Computed values

We ran DFT-PBE on ordered Cs₀.₅Na₀.₅Cl in No. 63 and found that its electron effective mass is 0.42 mₑ.
Experimentally, unstrained CSi (4H, P63mc) has an electron mass of 0.4 m_e (per valley with 3 valleys, used for Richardson constant on (0001)). We ran PBE+D3 on 4H-CSi (-1.5% equibiaxial strain in (0001)) and found that its electron effective mass is 0.35 mₑ.
When CdMgSe2 in P3m1 is calculated with DFT-PBE, the electron effective mass is 0.13 mₑ.
We ran DFT-r2SCAN on Sc4InN5 in R-3m (+3% biaxial strain in the (0001) plane, other dimensions held) and found that its electron effective mass is 0.44 mₑ.
When theta-Al2O3 in C2/m (+1.6% biaxial strain in the (001) plane, other dimensions held) is calculated with SCAN, the electron effective mass is 0.38 mₑ.
We ran DFT-PBE on Ge₂N₄Si in No. 11 (+3% equibiaxial strain in (001)) and found that its electron effective mass is 0.30 mₑ.
We ran rev-vdW-DF2 on ZnSn3O4 in P4mm (at 2 GPa) (remark: doubtful) and found that its electron effective mass is 0.49 mₑ.
When HfO₄Si in No. 109 is calculated with DFT-r2SCAN, the electron effective mass is 1.43 mₑ.
When O₅TaV in No. 10 (+2% equibiaxial strain in (001)) is calculated with GLLB-SC (remark: doubtful), the electron effective mass is 1.78 mₑ.
We ran DFT-PBEsol on BaSrZrHfO6 in F-43m and found that its electron effective mass is 0.48 mₑ.
We ran DFT-PBE on O₆PbSrTi₂ in No. 25 (P = 4 GPa) (remark: doubtful) and found that its electron effective mass is 0.70 mₑ.
When S₂W in No. 194 (uniaxially strained by -1.2% along [11-20]) is calculated with GFN1-xTB (tight binding) (remark: doubtful), the electron effective mass is 0.84 mₑ.
When Cd₃MgS₂Se₂ in No. 38 is calculated with DFT (LDA), the electron effective mass is 0.12 mₑ.
We ran DFT-PBE on defect chalcopyrite ZnGa2Se4 in I-4 and found that its electron effective mass is 0.13 mₑ.
When BaCaO₆Zr₂ in No. 121 (with the lattice vectors of SrCaZr₂O₆) is calculated with DFT (LDA) (remark: doubtful: the result may have an error that comes from the set-up or the analysis), the electron effective mass is 1.50 mₑ.
We ran DFT-PBEsol on ordered Sn₀.₅Ge₂.₅N₄ in No. 6 (+2.4% equibiaxial strain in (001)) and found that its electron effective mass is 0.20 mₑ.